Computed values

| compound | method | remark | energy barrier for the surface reaction from the adsorbed initial state [eV] |
|---|---|---|---|
| the reaction OSiO* → SiO* + O* on Si-terminated Mo3Si(110) | rev-vdW-DF2 | this method missed its lab check | 0.95 |